Calculated properties

crystal; symmetry; functional; calculated smallest direct gap [eV]
InAl3P4; Pmm2; HSE06; 2.194